Formula, Case, Functional, Remark, "Basal-plane high-frequency permittivity ε∞,11, 3 ∥ c", ε∞ (E ∥ c)
"GaN (wurtzite), Lu content 8.33% of cation sites", "(0001) film at 0% biaxial strain, one quasi-random Ga44Lu4N48 cell", DFT-PBEsol, the same calculation in r2SCAN+rVV10 missed its lab check, 6.00, 6.19